Compound, System, Theory, Remark, Si 2p3/2 core-electron binding energy shift (ΔCEBE) from Si attached to N and 3 C in an isolated Me3SiNMe2 molecule [eV], Initial-state part of the Si 2p3/2 shift (relative to Si bonded to N and 3 C in gaseous SiMe3(NMe2)) [eV], Final-state (screening) part of the Si 2p3/2 shift (relative to Si bonded to N and 3 C in gaseous SiMe3(NMe2)) [eV]
α-cristobalite SiO2(101) surface with 4.9 single silanol groups per nm², "Si atom (in C3H9O3Si; bonded to O and 2 C, and to O of the surface) of the adsorbed product of the step O-SiMe3* + O3 → O-SiMe2(OOOMe)* (earlier: SiMe3(NMe2) binds at O-H and loses NMe2 as HNMe2), adsorption density 0.61 nm⁻²", r²SCAN ΔSCF on r²SCAN+rVV10 geometries, not checked against measurements; the product may have lower forms, 1.64, 2.02, -0.38